DFT results

According to HSE06 hybrid DFT, N on O's site in bixbyite In2O3 (Ia-3) (charge +2, spin 1/2, about C1 symmetry, nucleus: In with 5 O at 2.09 to 2.19 Å, 3.45 Å from the atom with the most spin) (remark: the isotropic part lacks core polarization) has a principal ¹¹⁵In hyperfine coupling constant of smallest magnitude of -14.2 MHz, an intermediate-magnitude principal value of the ¹¹⁵In hyperfine tensor of -16.7 MHz and a ¹¹⁵In hyperfine A-tensor eigenvalue with the largest absolute value of -17.5 MHz.